DFT results

crystal	space group	theory	remark	enthalpy of mixing ΔH_mix from the P2/m end members W2S3Se and W2S3Te [meV per atom]
monoclinic ordered WS1.5Te0.25Se0.25	#6	HSE06+D3(BJ)	doubtful: it includes the strain energy of another functional's geometry	3.016